Computed values

Compound; Case; Theory; Remark; Isotropic ¹¹⁵In hyperfine coupling [MHz]; Principal ¹¹⁵In hyperfine value (smallest in size) [MHz]; Principal ¹¹⁵In hyperfine value (middle in size) [MHz]; Principal ¹¹⁵In hyperfine value (largest in size) [MHz]
InGaZnO₄ in the amorphous state; "In atom (neighbours O at 2.05, 2.07, 2.16 and 2.18 Å; nearest metal Ga at 3.03 Å; 2.17 Å from the defect) at an O vacancy (charge +1; the missing O was bonded to 1 In, 1 Ga and 1 Zn; nearest metals Ga at 1.7 Å, Zn at 2.1 Å, In at 2.2 Å, Zn at 2.8 Å and Zn at 3.0 Å)"; HSE06 on r2SCAN geometries; "not checked against measurements; a learned potential made the glass; this method's Ga and In couplings were 30 to 70% too small in two measured radicals; the isotropic part lacks core polarization; this form is never the stable one in HSE06"; 354; 326; 334; 401
amorphous multicomponent oxide with In, Ga and Zn cations in a mole ratio of 2:1:1; "In atom (neighbours O at 2.08, 2.11, 2.20, 2.20 and 2.32 Å; nearest metal Zn at 3.14 Å; 2.27 Å from the defect) at an O vacancy (charge +1; the missing O was bonded to 2 In and 2 Zn; nearest metals Zn at 2.2 Å, In at 2.2 Å, In at 2.3 Å, Zn at 2.5 Å and Zn at 3.5 Å)"; DFT (r2SCAN); "not checked against measurements; a learned potential made the glass; it may ionize in a larger cell; this method's Ga and In couplings were 30 to 70% too small in two measured radicals; the isotropic part lacks core polarization; this form is never the stable one in HSE06"; 883; 856; 859; 934